Relaxed structures from a DFT study of B on C's site at the C core of the Lomer edge dislocation in SiC (F-43m)

They can include metastable forms and reference structures, such as a clean host or a free molecule. Learned potentials proposed many of the starting structures, and made any amorphous part.

The defect in the dipole's cell (BC279Si280, net moment 1 μB), relaxed in r2SCAN:
560
Lattice="15.3561 -15.482 -1.5404 15.3562 15.482 1.5401 0 0 12.3218" pbc="T T T"
Si 15.316 -13.82 -0.001
C 13.919 -12.65 0
C 16.97 -12.724 0
Si 15.75 -9.396 0
Si 18.829 -9.442 0
Si 12.742 -9.314 0.001
Si 9.731 -9.203 0.001
C 20.432 -8.353 0
C 14.28 -8.261 0.001
C 17.315 -8.304 0
C 8.187 -8.193 0.001
C 11.273 -8.204 0.001
Si 6.649 -5.161 0
Si 9.726 -5.161 0
Si 12.735 -5.071 0
Si 15.731 -4.988 0
Si 18.82 -4.949 0
Si 21.966 -4.881 0
Si 25.125 -4.885 0
C 8.187 -4.176 0
C 5.178 -4.058 0
C 11.196 -4.058 0
C 14.164 -3.906 0
C 17.214 -3.86 0
C 20.338 -3.793 0
C 26.756 -3.804 0
C 23.545 -3.698 0
Si 7.037 -1.039 0
Si 9.336 -1.04 0
Si 4.178 -0.677 0
Si 12.193 -0.677 0
Si 1.129 -0.583 0
Si 15.239 -0.583 0
Si 18.328 -0.516 0
Si 28.739 -0.518 0
Si 21.486 -0.367 0
Si 25.554 -0.425 0
C 15.066 -14.906 1.54
Si 14.076 -11.563 1.54
Si 17.124 -11.632 1.54
C 18.761 -10.561 1.541
C 15.666 -10.488 1.541
C 12.684 -10.366 1.544
Si 8.187 -7.181 1.541
Si 11.274 -7.184 1.541
Si 14.289 -7.193 1.541
Si 17.326 -7.192 1.541
Si 20.435 -7.204 1.541
Si 23.544 -7.21 1.541
C 6.64 -6.175 1.541
C 9.734 -6.175 1.541
C 12.779 -6.116 1.541
C 15.789 -6.081 1.541
C 18.867 -6.075 1.541
C 21.989 -6.037 1.541
Si 8.187 -3.174 1.54
Si 5.25 -3.016 1.541
Si 11.123 -3.016 1.54
Si 14.039 -2.821 1.541
Si 17.093 -2.759 1.541
Si 20.252 -2.669 1.541
Si 26.843 -2.689 1.548
Si 23.551 -2.544 1.54
C 6.771 -2.048 1.541
C 9.603 -2.048 1.541
C 3.93 -1.758 1.541
C 12.444 -1.758 1.54
C 15.461 -1.67 1.54
C 18.552 -1.612 1.541
C 28.532 -1.617 1.541
C 21.76 -1.481 1.539
Si 6.234 1.435 1.541
Si 10.139 1.435 1.541
Si 3.048 1.598 1.54
Si 13.325 1.598 1.541
Si 16.412 1.663 1.54
Si 19.431 1.759 1.539
Si 27.651 1.757 1.536
Si 22.252 2.099 1.529
Si 24.851 2.132 1.538
C 8.187 2.408 1.541
C 4.78 2.655 1.541
C 11.593 2.655 1.541
C 14.759 2.757 1.541
C 17.81 2.831 1.541
C 20.695 3.052 1.543
C 26.407 3.07 1.547
C 23.537 3.343 1.546
Si 6.622 5.944 1.541
Si 9.753 5.944 1.541
Si 12.903 6.037 1.541
Si 15.983 6.084 1.541
Si 18.992 6.164 1.541
Si 22 6.279 1.541
C 8.188 7.109 1.541
C 11.299 7.126 1.541
C 14.418 7.175 1.541
C 17.453 7.218 1.541
C 20.458 7.277 1.541
Si 18.996 10.411 1.541
Si 12.915 10.525 1.541
Si 16.001 10.491 1.541
C 14.518 11.619 1.54
C 17.567 11.575 1.541
C 25.338 -1.526 1.559
Si 15.313 -13.821 3.08
C 13.915 -12.652 3.08
C 16.968 -12.725 3.081
Si 15.749 -9.396 3.081
Si 18.828 -9.443 3.081
Si 12.741 -9.314 3.083
Si 9.73 -9.202 3.082
C 20.432 -8.354 3.081
C 14.279 -8.261 3.082
C 17.315 -8.304 3.081
C 8.187 -8.192 3.082
C 11.272 -8.204 3.082
Si 6.648 -5.16 3.081
Si 9.726 -5.16 3.081
Si 12.735 -5.07 3.081
Si 15.732 -4.988 3.081
Si 18.82 -4.949 3.081
Si 21.966 -4.882 3.081
Si 25.124 -4.885 3.082
C 8.187 -4.176 3.081
C 5.178 -4.058 3.081
C 11.197 -4.058 3.081
C 14.164 -3.905 3.081
C 17.214 -3.86 3.081
C 20.338 -3.793 3.082
C 26.757 -3.807 3.088
C 23.543 -3.698 3.082
Si 7.037 -1.039 3.081
Si 9.337 -1.039 3.081
Si 4.176 -0.677 3.081
Si 12.197 -0.677 3.081
Si 1.124 -0.583 3.08
Si 15.249 -0.583 3.08
Si 18.354 -0.515 3.08
Si 28.731 -0.517 3.078
Si 21.548 -0.367 3.075
Si 25.539 -0.376 3.07
C 5.896 0.377 3.081
C 10.477 0.377 3.081
C 2.798 0.515 3.081
C 13.575 0.515 3.081
C 16.664 0.577 3.08
C 19.762 0.673 3.079
C 27.322 0.672 3.078
C 22.739 1.062 3.073
C 24.345 1.054 3.077
Si 8.187 3.576 3.081
Si 4.907 3.761 3.081
Si 11.467 3.76 3.081
Si 14.607 3.85 3.081
Si 17.656 3.918 3.081
Si 20.605 4.104 3.081
Si 26.487 4.113 3.085
Si 23.541 4.301 3.083
C 6.596 4.782 3.081
C 9.778 4.782 3.081
C 12.97 4.92 3.081
C 16.066 4.992 3.081
C 19.051 5.11 3.082
C 22.008 5.277 3.084
C 25.076 5.275 3.083
Si 11.297 8.275 3.081
Si 14.408 8.285 3.081
Si 17.444 8.286 3.081
Si 20.457 8.297 3.081
C 9.744 9.442 3.081
C 12.867 9.401 3.082
C 15.944 9.398 3.081
C 18.952 9.365 3.081
Si 14.638 12.721 3.081
Si 17.691 12.66 3.081
C 16.268 13.811 3.081
C 15.065 -14.906 4.621
Si 14.074 -11.564 4.621
Si 17.123 -11.632 4.621
C 18.76 -10.561 4.621
C 15.664 -10.489 4.621
C 12.679 -10.372 4.621
Si 8.187 -7.179 4.621
Si 11.274 -7.183 4.621
Si 14.29 -7.192 4.621
Si 17.326 -7.192 4.621
Si 20.435 -7.205 4.621
Si 23.544 -7.21 4.621
C 6.64 -6.174 4.621
C 9.735 -6.174 4.621
C 12.779 -6.116 4.621
C 15.789 -6.08 4.621
C 18.868 -6.075 4.621
C 21.988 -6.037 4.621
Si 8.187 -3.173 4.621
Si 5.25 -3.016 4.621
Si 11.124 -3.015 4.621
Si 14.041 -2.82 4.621
Si 17.097 -2.758 4.621
Si 20.256 -2.667 4.62
Si 26.833 -2.672 4.62
Si 23.545 -2.541 4.62
C 6.771 -2.048 4.621
C 9.603 -2.048 4.621
C 3.929 -1.758 4.621
C 12.445 -1.758 4.621
C 15.465 -1.67 4.621
C 18.56 -1.611 4.621
C 28.527 -1.613 4.62
C 21.773 -1.479 4.62
C 25.317 -1.482 4.62
Si 6.233 1.435 4.621
Si 10.14 1.435 4.621
Si 3.047 1.597 4.621
Si 13.328 1.597 4.621
Si 16.418 1.661 4.621
Si 19.439 1.757 4.62
Si 27.649 1.756 4.619
Si 22.256 2.092 4.616
Si 24.835 2.096 4.619
C 8.187 2.408 4.621
C 4.779 2.655 4.621
C 11.595 2.654 4.621
C 14.763 2.756 4.621
C 17.816 2.829 4.621
C 20.702 3.049 4.62
C 26.389 3.051 4.62
C 23.545 3.327 4.62
Si 6.622 5.944 4.621
Si 9.753 5.943 4.621
Si 12.904 6.037 4.621
Si 15.984 6.083 4.621
Si 18.992 6.164 4.622
Si 22 6.28 4.623
C 8.187 7.109 4.621
C 11.299 7.126 4.621
C 14.418 7.174 4.622
C 17.454 7.218 4.622
C 20.458 7.278 4.623
Si 18.996 10.411 4.621
Si 12.915 10.524 4.625
Si 16 10.492 4.622
C 14.518 11.619 4.622
C 17.567 11.576 4.621
Si 15.313 -13.821 6.162
C 13.915 -12.652 6.162
C 16.968 -12.725 6.161
Si 15.749 -9.396 6.161
Si 18.828 -9.443 6.161
Si 12.741 -9.314 6.159
Si 9.73 -9.202 6.16
C 20.432 -8.354 6.161
C 14.279 -8.261 6.16
C 17.314 -8.304 6.161
C 8.187 -8.192 6.16
C 11.272 -8.204 6.16
Si 6.648 -5.16 6.162
Si 9.726 -5.159 6.162
Si 12.736 -5.07 6.161
Si 15.733 -4.987 6.161
Si 18.821 -4.948 6.161
Si 21.967 -4.881 6.161
Si 25.122 -4.883 6.161
C 8.187 -4.176 6.161
C 5.177 -4.058 6.162
C 11.197 -4.057 6.161
C 14.165 -3.905 6.161
C 17.216 -3.859 6.161
C 20.34 -3.79 6.161
C 26.749 -3.795 6.161
C 23.544 -3.695 6.161
Si 7.037 -1.039 6.161
Si 9.337 -1.039 6.161
Si 4.176 -0.677 6.161
Si 12.198 -0.677 6.161
Si 1.124 -0.583 6.161
Si 15.251 -0.583 6.161
Si 18.356 -0.515 6.161
Si 28.731 -0.517 6.161
Si 21.55 -0.367 6.161
Si 25.539 -0.37 6.161
C 5.896 0.377 6.161
C 10.478 0.377 6.161
C 2.797 0.515 6.161
C 13.577 0.515 6.161
C 16.665 0.576 6.161
C 19.764 0.673 6.161
C 27.324 0.673 6.161
C 22.733 1.065 6.161
C 24.354 1.062 6.161
Si 8.187 3.576 6.161
Si 4.907 3.761 6.161
Si 11.468 3.76 6.161
Si 14.609 3.849 6.161
Si 17.658 3.917 6.161
Si 20.609 4.101 6.161
Si 26.481 4.104 6.161
Si 23.544 4.293 6.161
C 6.596 4.782 6.161
C 9.778 4.781 6.161
C 12.972 4.919 6.161
C 16.068 4.99 6.161
C 19.054 5.107 6.161
C 22.013 5.271 6.161
C 25.075 5.272 6.161
Si 11.297 8.274 6.162
Si 14.408 8.285 6.162
Si 17.443 8.286 6.162
Si 20.457 8.299 6.161
C 9.743 9.442 6.162
C 12.867 9.4 6.164
C 15.943 9.398 6.162
C 18.952 9.366 6.161
Si 14.635 12.722 6.161
Si 17.689 12.661 6.161
C 16.266 13.812 6.161
C 15.066 -14.906 7.702
Si 14.076 -11.563 7.702
Si 17.124 -11.632 7.702
C 18.76 -10.561 7.701
C 15.666 -10.488 7.701
C 12.684 -10.366 7.698
Si 8.187 -7.181 7.701
Si 11.274 -7.184 7.701
Si 14.289 -7.193 7.701
Si 17.326 -7.192 7.701
Si 20.435 -7.205 7.701
Si 23.544 -7.21 7.701
C 6.64 -6.175 7.701
C 9.734 -6.175 7.701
C 12.779 -6.116 7.701
C 15.789 -6.081 7.701
C 18.868 -6.075 7.701
C 21.988 -6.038 7.701
Si 8.187 -3.173 7.702
Si 5.25 -3.016 7.702
Si 11.124 -3.015 7.702
Si 14.041 -2.821 7.702
Si 17.097 -2.758 7.702
Si 20.256 -2.667 7.702
Si 26.833 -2.672 7.702
Si 23.545 -2.541 7.702
C 6.771 -2.048 7.702
C 9.603 -2.048 7.702
C 3.929 -1.758 7.702
C 12.445 -1.758 7.701
C 15.465 -1.67 7.702
C 18.56 -1.611 7.702
C 28.527 -1.613 7.702
C 21.773 -1.479 7.703
C 25.317 -1.482 7.702
Si 6.233 1.435 7.701
Si 10.14 1.435 7.702
Si 3.047 1.597 7.702
Si 13.328 1.597 7.702
Si 16.418 1.661 7.702
Si 19.439 1.757 7.703
Si 27.649 1.756 7.703
Si 22.256 2.092 7.706
Si 24.835 2.096 7.704
C 8.187 2.408 7.702
C 4.779 2.655 7.702
C 11.595 2.654 7.702
C 14.763 2.756 7.702
C 17.817 2.829 7.702
C 20.702 3.048 7.702
C 26.389 3.051 7.703
C 23.545 3.327 7.703
Si 6.622 5.944 7.701
Si 9.753 5.943 7.701
Si 12.904 6.037 7.701
Si 15.984 6.083 7.701
Si 18.993 6.164 7.701
Si 22 6.28 7.7
C 8.187 7.108 7.701
C 11.299 7.125 7.701
C 14.419 7.173 7.701
C 17.454 7.217 7.701
C 20.458 7.278 7.7
Si 18.995 10.412 7.702
Si 12.912 10.529 7.701
Si 15.999 10.492 7.701
C 14.515 11.621 7.702
C 17.566 11.576 7.702
Si 15.316 -13.82 9.243
C 13.919 -12.651 9.242
C 16.97 -12.724 9.242
Si 15.75 -9.396 9.241
Si 18.829 -9.442 9.241
Si 12.742 -9.314 9.24
Si 9.731 -9.203 9.241
C 20.432 -8.354 9.241
C 14.28 -8.261 9.241
C 17.315 -8.304 9.241
C 8.187 -8.193 9.241
C 11.273 -8.204 9.241
Si 6.649 -5.161 9.242
Si 9.726 -5.16 9.242
Si 12.735 -5.071 9.241
Si 15.732 -4.988 9.241
Si 18.82 -4.949 9.241
Si 21.966 -4.882 9.241
Si 25.124 -4.886 9.24
C 8.187 -4.176 9.242
C 5.178 -4.058 9.242
C 11.197 -4.058 9.242
C 14.164 -3.906 9.241
C 17.214 -3.86 9.241
C 20.338 -3.793 9.241
C 26.757 -3.807 9.234
C 23.543 -3.698 9.24
Si 7.037 -1.039 9.242
Si 9.337 -1.039 9.242
Si 4.176 -0.677 9.242
Si 12.197 -0.677 9.242
Si 1.124 -0.583 9.242
Si 15.249 -0.583 9.242
Si 18.354 -0.516 9.243
Si 28.731 -0.518 9.244
Si 21.548 -0.367 9.248
C 5.896 0.377 9.242
C 10.477 0.377 9.242
C 2.798 0.515 9.242
C 13.575 0.515 9.242
C 16.664 0.576 9.242
C 19.762 0.673 9.243
C 27.323 0.672 9.244
C 22.739 1.062 9.249
C 24.345 1.054 9.246
Si 8.187 3.576 9.242
Si 4.907 3.761 9.242
Si 11.467 3.76 9.242
Si 14.607 3.849 9.242
Si 17.656 3.918 9.242
Si 20.605 4.104 9.242
Si 26.487 4.113 9.237
Si 23.541 4.301 9.239
C 6.596 4.782 9.242
C 9.778 4.781 9.242
C 12.971 4.919 9.242
C 16.066 4.991 9.241
C 19.051 5.11 9.24
C 22.008 5.276 9.238
C 25.076 5.275 9.24
Si 11.297 8.274 9.241
Si 14.408 8.285 9.24
Si 17.444 8.286 9.241
Si 20.457 8.297 9.241
C 9.743 9.442 9.24
C 12.867 9.4 9.239
C 15.943 9.398 9.241
C 18.952 9.365 9.241
Si 14.635 12.722 9.242
Si 17.689 12.661 9.242
C 16.266 13.812 9.242
Si 25.54 -0.376 9.252
C 15.074 -14.907 10.782
Si 14.077 -11.562 10.782
Si 17.125 -11.631 10.782
C 18.761 -10.56 10.782
C 15.667 -10.488 10.782
C 12.686 -10.365 10.782
Si 8.187 -7.182 10.782
Si 11.274 -7.184 10.782
Si 14.289 -7.194 10.782
Si 17.326 -7.192 10.782
Si 20.435 -7.204 10.782
Si 23.544 -7.21 10.782
C 6.64 -6.176 10.782
C 9.734 -6.176 10.782
C 12.779 -6.117 10.782
C 15.789 -6.081 10.782
C 18.867 -6.075 10.782
C 21.989 -6.037 10.782
Si 8.187 -3.174 10.782
Si 5.25 -3.016 10.782
Si 11.123 -3.016 10.782
Si 14.039 -2.821 10.782
Si 17.093 -2.76 10.781
Si 20.252 -2.669 10.781
Si 26.843 -2.689 10.774
Si 23.551 -2.544 10.782
C 6.771 -2.048 10.782
C 9.603 -2.048 10.782
C 3.93 -1.758 10.782
C 12.444 -1.758 10.782
C 15.461 -1.67 10.782
C 18.552 -1.612 10.782
C 28.532 -1.617 10.781
C 21.76 -1.481 10.784
C 25.339 -1.527 10.763
Si 6.234 1.435 10.782
Si 10.139 1.435 10.782
Si 3.048 1.598 10.782
Si 13.325 1.598 10.782
Si 16.412 1.663 10.782
Si 19.431 1.759 10.784
Si 27.651 1.757 10.786
Si 22.253 2.099 10.794
Si 24.851 2.132 10.784
C 8.187 2.408 10.782
C 4.78 2.655 10.782
C 11.594 2.655 10.782
C 14.76 2.757 10.782
C 17.811 2.831 10.781
C 20.695 3.052 10.779
C 26.407 3.07 10.775
C 23.537 3.343 10.777
Si 6.622 5.944 10.782
Si 9.753 5.943 10.782
Si 12.903 6.037 10.782
Si 15.983 6.084 10.782
Si 18.992 6.164 10.781
Si 22 6.279 10.781
C 8.188 7.109 10.782
C 11.299 7.126 10.781
C 14.418 7.174 10.781
C 17.453 7.218 10.781
C 20.458 7.277 10.781
Si 18.996 10.411 10.782
Si 12.915 10.524 10.778
Si 16 10.491 10.781
C 14.518 11.619 10.781
C 17.567 11.575 10.782
C 5.898 0.377 12.322
C 10.475 0.377 12.322
C 2.801 0.515 12.322
C 13.57 0.515 12.322
C 16.648 0.577 12.322
C 19.72 0.67 12.322
C 27.343 0.67 12.322
B 24.235 0.966 12.322
C 22.628 1.056 12.322
Si 8.187 3.576 12.322
Si 4.908 3.761 12.322
Si 11.467 3.76 12.322
Si 14.606 3.85 12.322
Si 17.655 3.919 12.322
Si 20.605 4.103 12.322
Si 26.489 4.114 12.322
Si 23.542 4.299 12.322
C 6.596 4.782 12.322
C 9.778 4.782 12.322
C 12.97 4.92 12.322
C 16.065 4.992 12.322
C 19.05 5.11 12.322
C 22.009 5.275 12.322
C 25.077 5.275 12.322
Si 11.297 8.275 12.322
Si 14.408 8.285 12.322
Si 17.444 8.286 12.322
Si 20.457 8.297 12.322
C 9.744 9.442 12.322
C 12.867 9.401 12.321
C 15.944 9.398 12.322
C 18.953 9.364 12.322
Si 14.638 12.72 12.322
Si 17.691 12.66 12.322
C 16.268 13.811 12.322
